Calculations on CrB-type MoB with DFT-r2SCAN yield an elastic shear modulus of 207 GPa and an E of 512 GPa. When MoB (α, I41/amd) is measured, the Young's modulus is 345 GPa (298 K).

Calculations on Hf3W3Tc3Zn (P4mm) with DFT-r2SCAN yield an elastic shear modulus of 101 GPa and an E of 260 GPa.

Calculations on Fe2Bi4O9 (P1) with r2SCAN+rVV10 yield an elastic shear modulus of 28 GPa and an E of 73 GPa.

With DFT-r2SCAN, we obtain for YPaZr2O8 (I-4) an elastic shear modulus of 54 GPa and an E of 146 GPa.

With DFT-r2SCAN, we obtain for Co3ZnN4 (P-43m) an elastic shear modulus of 42 GPa and an E of 116 GPa.

With DFT-r2SCAN, we obtain for BeFe2CeB5 (Imm2) an elastic shear modulus of 163.3 GPa and an E of 381 GPa.

With r2SCAN+U, we obtain for CuB2O4 (I-42d) an elastic shear modulus of 114 GPa and an E of 286 GPa.

Calculations on Al3SbAs2 (Imm2) with r2SCAN+rVV10 yield an elastic shear modulus of 40 GPa and an E of 100 GPa.

Calculations on Ni9Ge (P4/m) with DFT-r2SCAN yield an elastic shear modulus of 89 GPa and an E of 235 GPa.

Calculations on Re(NH3)2O(OH)2·2H2O (P-1) with r2SCAN+rVV10 yield an elastic shear modulus of 16 GPa and an E of 42 GPa.

With DFT-r2SCAN, we obtain for Mn4B (Pm-3m) an elastic shear modulus of 78 GPa and an E of 183 GPa.

With DFT-r2SCAN, we obtain for ZnCu6O8 (Fm-3m) an elastic shear modulus of 36 GPa and an E of 99 GPa.